Formula, Symmetry, Case, Method, Remark, Result, expt.
Ti3VGe4Si4, "C2, monoclinic", "neutral Si(Ge) defect (next to 3 Ge, 2 Si, 2 Ti and 3 V), 36-atom cell, from the pure elements", SOGGA11, doubtful: it includes the strain energy of another functional's geometry, formation energy -0.04 eV, -
La2MnAu3Ge4, "P-4m2, tetragonal", "neutral Au(Ge) defect (site 2 of 3), 30-atom cell", PBEsol+DMFT, -, largest lasting moment of a d shell in the paramagnet 3.602 μB; largest instantaneous moment of a d shell 3.735 μB, -
(001)-oriented Ir2Rh surface, "I4_1/amd, tetragonal", 11.4 Å film, optB88-vdW, -, work function 5.51 eV, -
Ni5Ge, "Cmme, orthorhombic", -, MACE-MPA-0 (machine-learned potential), -, lowest optical phonon at the zone centre (negative if imaginary) 79.38 cm⁻¹, -
CoNi3Cu4, "P-4m2, tetragonal", "neutral V(Ni) defect (next to 2 Co, 8 Cu and 2 Ni), 32-atom cell, from the pure elements", r²SCAN, -, formation energy 1.18 eV, -
CuC4N2H4Cl2, "C2/m, monoclinic", "2D form, 3 layers", r²SCAN+D3(BJ)-ATM, -, cleavage energy 0.30 J/m², -
Ga7AlAs8, R3, "In substituting for Ga (site 3 of 3), 1 in 14", r²SCAN, -, lattice constant a 9.904 Å; lattice constant c 12.09 Å; mean distance from the doped site to its 4 nearest neighbours 2.636 Å; change in volume per atom 1.359 %, -
Cu4MnSi2S7, "P1, triclinic", "neutral V(S) defect (site 2 of 4), 28-atom cell", r²SCAN, -, calculated widest gap near the Fermi level 1.156 eV; calculated gap between filled and empty levels 1.156 eV, -
NbCo9Al2, "P4/mmm, tetragonal", "neutral Nb(Al) defect, 48-atom cell, from the pure elements", r²SCAN, doubtful: it includes the strain energy of another functional's geometry, formation energy 0.99 eV, -
Ba2Mg2Au2SiGe3, "C2, monoclinic", -, MS2, -, calculated band gap 0.00 eV, -
MgVO3, Cmcm, -, r²SCAN+D3(BJ)-ATM, -, largest spin moment on one atom 0.789 μB, -
ordered SnS0.25Se1.75, -, "Cl(Se) defect (site 7 of 7) in a sheet, 1 in 21", r²SCAN+rVV10, doubtful, substitution energy -0.85 eV, -
CsH, P-6m2, "Ba substituting for Cs, 1 in 18", r²SCAN, -, calculated widest gap near the Fermi level 3.051 eV; calculated gap between filled and empty levels 0.000 eV, CsH (Fm-3m): band gap 4.4 eV (at zero pressure)
half-Heusler TaCoSn, F-43m, -, TASK, -, hole mass (harmonic mean over directions) 1.153 m_e, -
ordered CdSe0.5Te0.5, "P4/nmm, tetragonal", -, rev-vdW-DF2, -, density of states within about 0.4 eV of the Fermi level 0.379 states/eV per atom, -
rubidium hexatitanate, "C2/m, monoclinic", "neutral V(Ti) defect (site 2 of 3), 42-atom cell", r²SCAN, -, mean outward shift of the defect site's first shell of neighbours 0.042 Å; largest shift of a host atom 0.763 Å, -